Simulation summary

- Si in Fd-3m, La interstitial at the 90° Shockley partial dislocation, Burgers vector 1/6⟨112⟩, line along ⟨110⟩, glide plane (111), core structure: glide set, with the double-period reconstruction, one defect per 15.4 Å of line: DFT-r2SCAN (remark: not checked against measurements) ε(+2/+1) − E_VBM,bulk at the core 0.22 eV, (+1/0) transition level above the bulk valence band maximum for the defect in bulk material 0.43 eV, (0/-1) transition level above the bulk valence band maximum for the defect in bulk material 0.70 eV
- bond scission in CH3C(CH2)N* yielding CH3C(CH)N* + H* on hexagonal MoSi2(10-11) terminated by Si atoms: optB88-vdW//rev-vdW-DF2 (remark: the same calculation in rev-vdW-DF2 missed its lab check) reaction barrier measured from the adsorbed reactant 1.00 eV
- amorphous In-Ga-Zn-O (In:Ga:Zn = 1:3:6), In atom (bonded to 5 O; 2.79 Å from the defect) at interstitial H (charge +1; as a hydroxyl; nearest metals Zn at 2.5 Å, In at 2.5 Å, Zn at 2.8 Å, In at 2.8 Å and Zn at 2.8 Å): HSE06 on r2SCAN geometries (remark: such values missed their lab check, which had only other elements; a learned potential made the glass) ¹¹⁵In quadrupolar coupling constant C_Q 141 MHz
- gas-phase dissociative electron attachment e⁻ + BMe2(NEtMe) → BMe2 + NEtMe⁻: CCSD(T)//ωB97X-D3(BJ) (remark: not checked against measurements) thermochemical threshold at 0 K 4.69 eV
- an adlayer of CN on Si-terminated Mo5Si3(110), 1.01 nm² cell: rev-vdW-DF2 work function at a coverage of 1.0 per nm² 5.27 eV, average net Bader charge on each adsorbate at 1.0 nm^-2 -0.79 e, work function at a coverage of 3.0 per nm² 5.87 eV, average net Bader charge on each adsorbate at 3.0 nm^-2 -0.75 e, work function at a coverage of 5.0 per nm² 7.18 eV, average net Bader charge on each adsorbate at 5.0 nm^-2 -0.75 e
- amorphous Si3N4 with 4.3×10¹⁴ cm⁻² NH2 and 4.3×10¹⁴ cm⁻² NH, reaction C2H7ClNSi* + H* → C2H8ClNSi at a full inhibitor layer of dichlorodimethylsilane (bound by SiMe2Cl2 + H* → SiC2H6Cl* + HCl; 2.6 per nm²), in-plane cell area 1.16 nm²: rev-vdW-DF2//r2SCAN+rVV10 (remark: r2SCAN+rVV10 missed its lab check on layers' densities and losses; its edge-sharing tetrahedra may be unusually reactive; one patch of a glass that a learned potential made; the slab has a lower form) energy of reaction to the separated products 3.16 eV
- aqueous-phase scission of the germanium–silicon bond in Ge(OH)2F-SiH3 (a molecular model for SiGe) by the HF2⁻ ion, 3 extra explicit H2O, [etchant] = 1 M, associative pathway: LC-ωPBE-D3(BJ)/SMD//B3LYP-D4 (remark: this method missed its lab check) ΔG(isolated reactants → IM3) at 25 °C (bond broken and new group on the center in IM3) 154.0 kJ mol⁻¹, ΔG_TS4 relative to the sum of the isolated reactants (transfer of 2 H, T = 25 °C) 155.1 kJ mol⁻¹, ΔG(separated reactants → product complex) at 25 °C -17.9 kJ mol⁻¹
- one He atom on free-standing monolayer 1H-MoS2 with two S vacancies, one in each face and as close as they can be: transition-state theory on RPBE-D3(0) on r2SCAN+rVV10 geometries (remark: not checked against measurements; bonds of the sheet break open; rough, by a factor of ten or more; no tunnelling) log10 of the permeation rate per pore in s⁻¹ from the gas at 1 bar and 25 °C -65.5, log10 of the permeation rate per pore in s⁻¹ from the gas at 1 bar and 400 °C -25.3
- surface reaction CH3CCH2_ads → CH2CCH2_ads + H_ads on RhAl(110), Al/Rh termination: harmonic transition-state theory on optB88-vdW//rev-vdW-DF2 (remark: the same calculation in rev-vdW-DF2 missed its lab check on barriers) log10 k_fwd (s⁻¹) at 200 °C 9.1, log10 k_fwd (s⁻¹) at 300 °C 9.8, log10 k_fwd (s⁻¹) at 400 °C 10.2, log10(k_rev/s⁻¹) at 300 °C, per site at unit coverages 7.9
- periclase (MgO), copper incorporated on the magnesium sublattice (Cu_Mg), most favourable atomic arrangement for each defect charge: DFT-r2SCAN (remark: not checked against measurements) relaxation volume ΔV_rel of the -1 charge state, Fermi energy at the valence band edge 4.4 Å^3, ΔV_rel (q = -1, EF = EC) -5.4 Å^3, formation energy shift per percent of tensile biaxial (001) strain, q = -1, at EF = EV -63 meV/%, slope of defect formation energy vs. tensile strain, uniaxial stress along [110], charge -1, Fermi level at the valence band edge -30 meV/%
- oxidative addition MoCl4(g) + SiH4(g) → MoH(SiH3)Cl4(g): PW6B95-D3(BJ)//ωB97X-D3(BJ) (remark: the same calculation in ωB97M-V missed its lab check on transition metals' reaction enthalpies; a species has a lower, rearranged form) ΔH_rxn at 298 K 118.2 kJ mol⁻¹
- wurtzite GaN in P63mc, Fe on Ga's site next to interstitial N, charge -1, Cs symmetry, atom: the defect's N, with 1 N, 2 Ga and 1 Fe as neighbours: DFT-r2SCAN Einstein frequency along the stiffest axis (all other atoms fixed) 906 cm^-1, Einstein wavenumber along the intermediate principal axis (all other atoms fixed) 547 cm^-1, Einstein wavenumber along the softest principal axis (all other atoms fixed) 473 cm^-1
- heavily bromine-doped ZnO (P63mc, 2.78% of the oxygen replaced, 1.2×10²¹ dopant atoms/cm³), neutral dopants in a periodic supercell, undoped r2SCAN lattice parameters, without SOC: TASK on r2SCAN geometries (remark: not checked against measurements) rigid-band Fermi level above the CBM of the pristine host at the same electron density 1.139 eV, density of states at EF with the host bands unperturbed and EF shifted to give the same electron concentration 2e+21 per eV per cm³
- rutile TiO2 with 2 In for Ti and 2 interstitial H in 8 formula units, lowest arrangement found, stress-free, space group Ima2: r2SCAN+rVV10 (remark: not checked against measurements) average length of the bonds to titanium 1.936 Å, d_min of Ti bonds 1.829 Å, effective number of nearest neighbors around Ti 5.4, maximum deviation of titanium from its ideal crystallographic position 0.30 Å, average length of the bonds to indium 2.151 Å, d_min of In bonds 2.130 Å
- hydrogenated amorphous silicon carbonitride (a-SiCN:H, 21 at.% H, Si46N32C26H28 cell), reaction Si-C + H2O → Si-OH + H-C of one molecule with one Si-C bond, one representative bond, r = 2.08 Å, attacked atom Si (neighbors H ×1, N ×1, C ×2), leaving atom C (neighbors H ×1, Si ×3, angles to the bond 93°/120°/138°): PBE0-D3(BJ) on r2SCAN+rVV10 geometries (remark: the glass is a bond-switching model; this glass's gap and easiest reactions may be those of defects) calculated Γ-point band gap of the cell before the molecule is introduced 3.19 eV, calculated Γ–Γ gap of the periodic cell at the reactant-complex geometry 3.29 eV, calculated Γ-point band gap of the cell at the transition state 3.83 eV, calculated band gap Eg of the simulation cell (Γ point, product) 4.19 eV
- amorphous In-Ga-Zn-O (In:Ga:Zn = 5:1:6), In atom (bonded to 5 O; 2.40 Å from the defect) at interstitial H (charge -1; as a hydroxyl; nearest metals Zn at 2.1 Å, In at 2.4 Å, Zn at 2.5 Å, Zn at 2.6 Å and Zn at 2.9 Å): LAK on r2SCAN geometries (remark: such values missed their lab check, which had only other elements; a learned potential made the glass; the structure isn't a minimum in HSE06; it may ionize in a larger cell; metals trap two of the electrons, and in HSE06 such forms are almost never as stable as charge +1; includes a lasting rearrangement of the glass) ¹¹⁵In quadrupolar coupling constant C_Q 241 MHz
- a regular Zn-O bond near the interface of amorphous HfO2 on amorphous InGaZn4O7, 0.2 Å into the amorphous HfO2 from interface 1, total charge 0, reaction: among the atoms of Zn-O + HF, a step that breaks Zn-O, Zn-O, Hf-O, Hf-F, Hf-O, Hf-O, Hf-F, Hf-O and O-H and forms Ga-O, Hf-O, Hf-O, Hf-O, Hf-F, Hf-F and O-H: DFT-r2SCAN (remark: one path at one site in one model; not checked against measurements) EIS − E(site⁰) − E(HF, gas) -1.20 eV, energy of the reaction-path end point relative to the neutral site and HF at infinite separation -0.82 eV
- gaseous Ge(dmamp)2⁻, doublet, rearranged, anion of: bis(1-dimethylamino-2-methyl-2-propoxo)germanium: ωB97X-D3(BJ) (remark: the ion is at best metastable) smallest Ge–O separation 1.883 Å, smallest Ge–N separation 3.954 Å
- aqueous conversion of [TiO(H3SiO4)2(H2O)3] (distorted octahedral, singlet, ligand bound by 2 O, protonated at O ×6) to [Ti(H3SiO4)2(OH)2] (tetrahedral, singlet, ligand bound by 2 O, protonated at O ×6), balanced by liquid water; ligand, in any protonation state: silicate: r2SCAN-D4/SMD//B3LYP-D4 with no outer waters (remark: not checked against measurements) standard Gibbs energy change (ΔG°, 25 °C) -17.9 kJ mol⁻¹
- TiSi2 in Fddd, Ge randomly substituted for Si, 9% of Si sites, equivalent to 6.2 per 100 total lattice sites, no thermal vibrations, isotropic average: PBEsol + Kubo-Greenwood (remark: not checked against measurements; the extrapolation to zero broadening is over 20% unsure; unreliable and perhaps mostly an artifact, as the method gives even the perfect crystal a sizable resistivity) residual resistivity ρ0 3.2 μΩ-cm, residual electrical resistivity normalized by defect concentration 0.52 μΩ cm per % of sites
- rearranged form of hydroxylated hexagonal La2O3(0001), with OH, after adsorbing 3.3 HF per nm², removal of one surface atom as H2O(g), 1.20 nm² cell: RPBE//r2SCAN+rVV10 (remark: not checked against measurements; a rebuilt layer, which a real surface needn't reach; an upper bound) removal energy at the easiest site found, with any ligands taken from the surface 0.71 eV
- trisilylamine adsorbed on hydroxylated anatase TiO2(001), with 4.7 terminal OH per nm², coverage 0.78 per nm², intact: ωB97M-V//r2SCAN+rVV10 (remark: not checked against measurements; the real surface's reconstruction is left out) adsorption energy (negative if bound) -0.80 eV
- antipolar orthorhombic (Pbca) Hf0.5Zr0.5O2 with La on 6.25% of the cation sites and compensating vacancies on 1.56% of the O sites, clamped to the polar phase's (111) plane at -2% biaxial strain, in its own lowest orientation, one quasi-random Hf15Zr15La2O63 cell: HSE06 on r2SCAN+rVV10 geometries (remark: not checked against measurements) highest occupied electronic level measured from that of the polar Pca2_1 film, with energies lined up at the anions 0.01 eV, conduction band edge relative to that of the polar Pca21 film, with levels aligned at the anions -0.06 eV
- 180°-twisted ZrSe2 bilayer shifted halfway from AbC AcB to AbC BaC stacking, vertical pressure Pz = 1 GPa, site labels in bottom-up order, uppercase anions: rev-vdW-DF2 (remark: not checked against measurements; sensitive to the choice of valence shells) H − H(AbC AcB) 19.18 meV per unit cell, vertical separation between the closest atomic planes of neighboring layers 3.016 Å
- W/Ru(0001) (single adatom, 3% biaxial compression): r2SCAN+rVV10 closest Ru separation at the energetically most favourable adsorption site 2.33 Å, vertical distance above the outermost atom of the clean surface, at the minimum-energy site 1.80 Å, atoms-in-molecules (AIM) charge at the lowest-energy site 0.52 e, unsigned Hirshfeld spin moment of the adatom in its ground-state adsorption site 0.00 μ_B, ΔE(hcp − fcc) -0.461 eV
- oxygen vacancy in amorphous Ga–Zn–O (Ga:Zn = 5:1), 174-atom cell, configuration 3: r2SCAN + transition-state theory (remark: a learned potential made the glass; not checked against measurements; corrected for the glass's own relaxation) log₁₀ Dq (cm² s⁻¹), q = +2, at 100 °C -21.5, log₁₀ Dq (cm² s⁻¹), q = +2, at 200 °C -17.2, log₁₀ Dq (cm² s⁻¹), q = +2, at 300 °C -14.5, log₁₀ Dq (cm² s⁻¹), q = +2, at 400 °C -12.5
- shorted SrRuO3(001)/BaTiO3(001)/SrRuO3(001) MFM stack (tetragonal P4mm ferroelectric, SrO electrode termination), 17 cation planes thick, ending in TiO2, cubic perovskite SrRuO3 strained to fit the film, abrupt single-domain model, with Hf in place of all the outermost cations at its top interface, polarized away from the top interface: PBEsol on r2SCAN+rVV10 geometries (remark: not checked against measurements; a band edge may be pinned at the Fermi level) electric field in the film perpendicular to the interfaces (positive in the polarisation direction) -1.8 MV/cm
- isolated neutral I–Bi atom pair, lowest-energy electronic solution found, head-on encounter, energy as ECM: scalar-relativistic Hartree-Fock (remark: not checked against measurements; lacks spin-orbit coupling, which matters here) classical turning point at 1 eV 2.322 Å, classical turning point at 3 eV 2.185 Å, classical turning point at 10 eV 1.947 Å, classical turning point at 30 eV 1.670 Å, classical turning point at 100 eV 1.342 Å
- InN in P63mc, slip by 1/3[-12-10] on the (10-10) plane, for the 2.05 Å interplanar gap, with 2×10²⁰ conduction electrons per cubic centimetre: LDA on r2SCAN geometries (remark: not checked against measurements) unstable stacking fault energy γ_usf with relaxation only normal to the slip plane 1479 mJ/m²
- gas-phase dissociative electron attachment e⁻ + TeH(NEtMe) → TeH⁻ + NEtMe: PBE0-D3(BJ)//ωB97X-D3(BJ) (remark: not checked against measurements) thermochemical threshold at 0 K -0.41 eV
- O on S's site in free-standing monolayer MoS2 (2H) under 2% biaxial tension: DFT-HSE06 thermodynamically stable charge state with the Fermi level at mid-gap 0.00 e, one and only stable charge state 0.00 e
- zincblende GaSb in F-43m, carbon incorporated on the gallium sublattice (C_Ga), charge state +1, free-carrier scattering neglected: HSE06 (partly with r2SCAN force constants) + T-matrix and Boltzmann transport (remark: the same calculation in r2SCAN missed its lab check on dopants that give free carriers; the defect's scattering is probably a little low) lattice contribution to the thermal conductivity at 300 K with 1 × 10¹⁷ defects per cm³ 40.8 W m-1 K-1, phonon thermal conductivity at 300 K and a defect density of 1 × 10¹⁸ cm⁻³ 40.5 W m-1 K-1, 300 K lattice thermal conductivity at a defect density of 1E19 cm-3 38.5 W m-1 K-1, lattice thermal conductivity κL (300 K, 1e20 defects/cm³) 28.6 W m-1 K-1, kL (300 K, defect conc. 1e21 cm⁻³) 13.4 W m-1 K-1